According to rev-vdW-DF2, a sheet of GeSb2Se2Te2 (R3m) (1 layer) has a calculated band gap of 0.2 eV. At the DFT-PBE level, a (100) slab of NiCoIrSi6 (I4mm) (5.7 Å slab) shows a calculated band gap of 0.0 eV.